Simulation summary

We ran PBEsol on CuAlF6 (R-3) and found that its photon energy at which the absorption coefficient reaches 10 μm⁻¹ is 1.349 eV, its reflectance at 589 nm is 36.50 %, its real part of the complex refractive index at 589 nm is 1.785, its k (589 nm) is 1.868, its real part of the complex refractive index at 193 nm is 1.251 and its k (193 nm) is 0.013.

When Sr4SnPbS6 (No. 5) is calculated with PBEsol, the photon energy at which the absorption coefficient reaches 10 μm⁻¹ is 2.364 eV, the reflectance at 589 nm is 30.47 %, the real part of the complex refractive index at 589 nm is 3.463, the k (589 nm) is 0.040, the real part of the complex refractive index at 193 nm is 1.696 and the k (193 nm) is 1.613.

When AgBC4N4 (silver tetracyanoborate) (No. 215) is calculated with B1WC, the photon energy at which the absorption coefficient reaches 10 μm⁻¹ is 5.952 eV, the reflectance at 589 nm is 5.296 %, the real part of the complex refractive index at 589 nm is 1.598, the k (589 nm) is 0.000, the real part of the complex refractive index at 193 nm is 1.856 and the k (193 nm) is 0.672.

When ordered AgGaS0.5Se1.5 (No. 5) is calculated with PBEsol, the photon energy at which the absorption coefficient reaches 10 μm⁻¹ is 1.978 eV, the reflectance at 589 nm is 33.27 %, the real part of the complex refractive index at 589 nm is 3.597, the k (589 nm) is 0.656, the real part of the complex refractive index at 193 nm is 1.949 and the k (193 nm) is 2.129.